Formula	Case	Theory	Remark	Result
perovskite-phase SrTiO$_{3}$ with Zr occupying 1 of the Ti sites in 4 formula units	(001) film coherently strained to SrMoO$_{3}$, space group P1, pseudocubic axes with a ≤ b	r²SCAN+rVV10	not checked against measurements; for one orientation of the dopants	unit-cell dimension a 3.961 Å; lattice parameter b 3.961 Å; c-axis lattice constant 3.970 Å; cell volume per formula unit 62.28 Å³; mean octahedron–anion–octahedron bond angle 166.6 deg; max. cell-angle deviation from 90° 0.1 deg
polar o-Hf$_{0.5}$Zr$_{0.5}$O$_{2}$ with 6.25% of the cations replaced by Y and 1.56% of the O sites left vacant as compensation	(001) epitaxial film, -2% biaxial strain, alloy modeled by one Hf$_{15}$Zr$_{15}$Y$_{2}$O$_{63}$ SQS	DFT (PBEsol)	not checked against measurements	a-axis length 5.148 Å; lattice constant b 4.949 Å; c-axis lattice parameter 5.156 Å
(001)-oriented TiO$_{2}$/ZrO$_{2}$ superlattice in the rutile structure	period: 2 + 1 cation planes, stress: 0, space group: C2/c, axes: ideal rutile, a ≤ b	r²SCAN+rVV10	not checked against measurements; the rutile cell can't hold a distortion that may lower it; its symmetry isn't settled	unit-cell dimension a 4.675 Å; lattice parameter b 4.675 Å; c-axis lattice constant 3.055 Å; cell volume per formula unit 33.39 Å³; max. cell-angle deviation from 90° 0.1 deg
Ca-substituted wurtzite ZnO (8.33% cation-site substitution)	(0001) epitaxial film, 0% biaxial strain, alloy modeled by one Zn$_{44}$Ca$_{4}$O$_{48}$ SQS	r²SCAN+rVV10	not checked against measurements	a-axis length 3.271 Å; c-axis lattice parameter 5.208 Å